{"formula": "Sc2HfPd5", "sg": "Pbam", "xc": "DFT-r2SCAN", "V/N [Å³ per atom]": 17.0}
{"formula": "VMgLiO4", "sg": "Cmcm, #63", "xc": "DFT-r2SCAN", "elastic constant C44 [GPa]": 63.2, "elastic constant C55 [GPa]": 45.8, "elastic constant C66 [GPa]": 52.3}